[r²SCAN+U] Sr2CuPdO4 [P4/mmm]: mean Bader charge (Sr) = 1.59 e, mean Bader charge (Cu) = 1.07 e, mean Bader charge (Pd) = 0.74 e, mean Bader charge (O) = -1.24 e